DFT results

A Zn atom (neighbours O at 1.81, 1.86 and 2.03 Å; nearest metal In at 3.13 Å; 2.93 Å from the defect) at an O vacancy (charge +2; the missing O was bonded to 2 In, 1 Ga and 1 Zn; nearest metals Ga at 2.1 Å, In at 2.2 Å, In at 2.7 Å, Zn at 2.9 Å and Ga at 3.1 Å) in low-density non-crystalline InGaZnO4 (mass density 4.75 g/cm³) was studied in HSE06 on r2SCAN geometries (remark: such values missed their lab check; a learned potential made the glass; includes a lasting rearrangement of the glass; the sign means little, as η is near 1), where its ⁶⁷Zn quadrupole coupling constant (C_Q) equals -49.9 MHz and its electric-field-gradient (EFG) asymmetry η equals 0.97.